| compound | symmetry | theory | volume [Å³ per atom] |
|---|---|---|---|
| Sc$_2$CuO$_4$ | P2$_1$/c | r²SCAN+rVV10 | 11.0 |
| MoNa$_3$N$_3$ | C2/m | SCAN | 15.1 |
| Cu2TiO5 | P21/m | r2SCAN meta-GGA | 10.3 |
| FeCu$_3$Sr$_2$O$_5$ | Cmcm | r²SCAN+U | 15.5 |
| Pd$_2$RhMn$_2$ | Cmmm | r2SCAN meta-GGA | 14.4 |
| AgCs$_4$I$_3$ | Im$\bar{3}$m | r2SCAN meta-GGA | 48.1 |
| Sc$_7$N | P6$_3$/mmc | r2SCAN meta-GGA | 21.4 |
| MnThN3 | Pm-3m | r2SCAN meta-GGA | 11.1 |